Calculated properties

## BiMgBeO2(AsO4) (space group P21/c)
HSE06 results
E_f: -1.90 eV/atom

## Ba3Sc2IrO9 (space group P-3m1)
HSE06 results
net spin moment: 0.00 μB per atom

## CoCrWO6 (space group P312)
r2SCAN results
remark: the magnetic order is undecided
net spin moment: 0.33 μB per atom

## Na4SnP6O18 (space group P1)
r²SCAN+rVV10 results
shear elastic modulus: 27 GPa
Young's modulus E: 68 GPa

## PbS (space group Cmcm), temperature: 300, bands: hse06, doping: 19
Boltzmann transport at a constant relaxation time (r²SCAN's bands fitted to HSE06's, with spin-orbit coupling) results
n-type Seebeck coefficient S (10¹⁹ cm⁻³, 300 K, CRTA): -248 uV/K
electron conductivity effective mass at 300 K and a carrier concentration of 10¹⁹ cm⁻³: 0.24 m0
N_v*K* for 10¹⁹ electrons/cm³ at T = 300 K: 4.5
(S²σ)_max for electron doping (CRTA, τ = 10 fs, T = 300 K): 18.6 μW/(cm K²)
doping-optimised n-type power factor along the most favourable axis at 300 K for a 10 fs scattering time: 62.0 μW/(cm K²)
peak σS² along the most favorable axis relative to σS² along the least favorable axis at equal n-type doping (300 K): 10.8

## spinel LiTi2O4
r2SCAN results
photon-energy span of the optically clear window above the lowest-lying plasmon mode: 2.62 eV
hyperbolic bandwidth: 0.00 eV
C*_ab: 17
lightness in CIE L*a*b* colour space: 30
a* value: -6
b* component in CIE L*a*b* color space: -16

## Co3RhO6 (space group R3)
r2SCAN results
V/N: 9.0 Å³ per atom

## LaMgZnNbN4 (space group P1)
r2SCAN results
V/N: 14.2 Å³ per atom

## SrCuPF (space group P4/mmm)
r²SCAN+rVV10 results
E_f: -2.03 eV/atom

## FeF4 (space group C2/c), temperature: 300
HSE06 results
4ph share of the total scattering rate of heat-carrying phonons at 300 K (HSE06 phonon BTE): 36.8 %
MFP below which phonons contribute 50% of κ_lat at 300 K (HSE06, BTE): 3.1 nm

## Ta2TeO8 (space group P21/c)
HSE06 results
calculated E_gap: 3.32 eV

## Zr(SeO3)2 (space group Pa-3)
r²SCAN+rVV10 results
V/N: 17.5 Å³ per atom

## YScTe3Se (space group P-1)
r2SCAN results
V/N: 29.5 Å³ per atom

## ScTi2Ru3 (space group P4/mmm)
phonons alone in PBEsol, at 300 K, with spin-orbit coupling results
electron-phonon resistivity at 300 K (SOC included): 4.76 uOhm cm
conduction-electron mean free path at 300 K with spin-orbit effects included: 29.9 nm

## Cu3In2AlO6 (space group C2/m)
r2SCAN results
shear elastic modulus: 53 GPa
Young's modulus E: 143 GPa

## Zn3GeP2Se2 (space group Pm)
r²SCAN+rVV10 results
V/N: 21.1 Å³ per atom